Computed values

formula	symmetry	system	method	volume [Å³/atom]
Ta2CsNaS4	P-3m1	-	PET-MAD-S 1.6 (machine-learned potential)	20.1
CdLi2SiSe2STe	Cm	biaxially strained by +2.4% in the (001) plane	PBEsol	24.2